Computed values

r²SCAN+rVV10 predicts that cubic GaAs(111)B covered by benitoite-type BaTiSi3O9(0001) has a work of separation of 1.81 J/m², a shortest distance across of 1.80 Å and an interface dipole of 1.45 eV.
r²SCAN+rVV10 with HSE06 band edges gives hexagonal AlN(11-20) with a monoclinic ZrSe3(001) overlayer a valence offset (film less substrate) of 0.546 eV and a conduction offset (film less substrate) of -4.15 eV.
r²SCAN+rVV10 with HSE06 band edges gives Ru(0001) on LaAlO3(10−14) (rhombohedral perovskite structure) an electron barrier of 1.78 eV.
r²SCAN+rVV10 gives β-W(100) covered by fcc Pd(111), coincidence cell 4 a work of separation of 5.38 J/m², a shortest distance across of 2.46 Å and a contact potential of 0.160 eV.
an optimally tuned hybrid with spin-orbit coupling gives lanthanum sulfofluoride (P4/nmm) a calculated band gap of 2.86 eV. In the lab, it shows an optical gap of 3.0 eV (tetragonal, PbFCl type, diffuse reflectance).
HSE06 with r²SCAN's spin-orbit shift predicts that the WSi2N4/ZrS3 vdW heterojunction has a calculated lower sheet's gap of 2.01 eV and a calculated upper sheet's gap of 2.73 eV.
r²SCAN+rVV10 gives tetragonal BaHI(001) covered by cubic FeNi3(100) (remark: this method failed a lab check: work of separation) a work of separation of 0.799 J/m².
r²SCAN predicts that Ir2Si (Pnma) has a formation energy of -0.49 eV/atom.
r²SCAN gives BaMg5Tl2 (Immm) a volume of 27.6 Å³/atom.
r²SCAN+rVV10 with HSE06 band edges predicts that Fm-3m Rb2Se(111) on Fm-3m LiF(100) has a valence offset (film less substrate) of 5.61 eV and a conduction offset (film less substrate) of -3.61 eV.
r²SCAN+rVV10 predicts that zircon-type YVO4(100) covered by hexagonal LiPd(10-11) (remark: this method failed a lab check: work of separation) has a work of separation of 1.03 J/m².
r²SCAN+rVV10 predicts that cubic Ge(111) covered by orthorhombic Rb2PtS2(011) has a work of separation of 0.410 J/m², a shortest distance across of 3.43 Å and an interface dipole of -2.47 eV.